- Ga₁₃Rh₂ in #2: r²SCAN resistivity–mean free path product along the worst axis 45.6 ×10⁻¹⁶ Ω m²
- CaY₂ in #63: r²SCAN density of states at the Fermi level 0.68 per eV per atom
- FeO₈S₂ in #1: r²SCAN+U shifted to the HSE06 gap theoretical energy difference ΔE (absorption onset minus band gap) 0.01 eV, photon energy at which the direct absorption coefficient reaches 10 μm⁻¹ 0.53 eV, direct absorption coefficient at 589 nm 1.7 per μm, maximum theoretical PV efficiency for a 0.5-micrometer-thick absorber (direct absorption only) 11.8 %
- In₃K₃O₈Pd in #166: r²SCAN convex hull distance ΔE_hull 0.0 meV/atom, E_coh per atom 4.03 eV per atom, calculated density 5.16 g/cm^3
- ZrPS in Immm: r²SCAN reflectivity for light of wavelength 450 nm 43 %, reflectivity for light of wavelength 550 nm 39 %, reflectivity for light of wavelength 633 nm 35 %, reflectivity for light of wavelength 650 nm 34 %
- Ca₂NPdSr in #123: r²SCAN ħω_p 3.52 eV, rms Fermi velocity ⟨v_F²⟩^(1/2) 5.17 ×10⁵ m/s, bulk resistivity × electron mean free path 22.1 ×10⁻¹⁶ Ω m², minimum plasma frequency 3.47 eV, Drude plasma energy (maximum over directions) 3.62 eV, ρ × λ (best axis) 21.6 ×10⁻¹⁶ Ω m²
- CNa₂O₇PTl in #11: r²SCAN theoretical lowest direct bandgap 1.81 eV, theoretical band gap in the presence of spin-orbit coupling 1.83 eV
- BiPd₈Te₂ in #8: r²SCAN Fermi-level DOS projected onto Pd 4d orbitals (per eV per Pd atom) 0.34, Fermi-level DOS projected onto Bi 6s orbitals (per eV per Bi atom) 0.11, Fermi-level DOS projected onto Bi 6p orbitals (per eV per Bi atom) 0.46, Fermi-level DOS projected onto Te 5s orbitals (per eV per Te atom) 0.13, Fermi-level DOS projected onto Te 5p orbitals (per eV per Te atom) 0.50